Simulation summary

1. clean (111) surface of copper, surface Cu atom (bonded to 9 Cu, and to Cl of the adsorbate; level with the adsorbate-free surface's top heavy atom; one of 3 alike) beside the adsorbed product of the step BCl3 → BCl2* + Cl*, at a coverage of 1.14/nm²: RPBE ΔSCF on r2SCAN+rVV10 geometries (remark: its lab check passed, but had no case like this; the product may have lower forms) E_B(Cu 2p3/2) (E_F = 0, calibrated to one experimental line) 932.59 eV, Cu 2p3/2 CLS relative to the substrate component -0.22 eV
2. dimerized Si(100) (2×1) with a monolayer of H, one on each dimer atom, Cu atom (in C5HCuF6O2; bonded to 2 O, and to 3 Si of the surface) of the adsorbed product of the step Si-H* + Cu(hfac)2 → Si-Cu(hfac)* + Hhfac, at a coverage of 0.85/nm²: HSE06 ΔSCF on r2SCAN+rVV10 geometries (remark: its lab check passed, but had no case like this; its calibration, in a metal, may not carry over; the product may have lower forms; less sure for a transition metal in a compound) Cu 2p3/2 binding energy (referenced to the vacuum level of the adsorbate-free surface, calibrated to one measured line) 937.52 eV